Calculated properties

Within PBEsol, Pd4SeS7 [No. 146] (remark: doubtful: the cell and its end members may not have kept one structure) is found to have an energy of mixing from PdSe2 and PdS2 in the Pa-3 structure of 10.23 meV/atom.
PdSeS [P213] was studied in PBEsol (remark: doubtful: the cell and its end members may not have kept one structure), where its energy of mixing from PdSe2 and PdS2 in the Pa-3 structure equals 20.13 meV/atom.